Calculated properties

Task: estimate the r²SCAN result for the $\mathrm{Ga_{Zr}}$–$\mathrm{C_{O}}$ pair in baddeleyite (ZrO$_2$) (O site (3 × Zr, 2.05–2.16 Å), q = +3).
Answer: Bader charge on a single O atom at 3.1 Å from the defect centre -1.31 e, Bader charge on a single Zr atom at 3.2 Å from the defect centre 2.64 e, Bader charge on a single O atom at 3.4 Å from the defect centre -1.36 e, Bader charge on a single O atom at 3.8 Å from the defect centre -1.31 e, Bader charge on a single O atom at 3.9 Å from the defect centre -1.32 e and Bader charge on a single O atom at 4.0 Å from the defect centre -1.31 e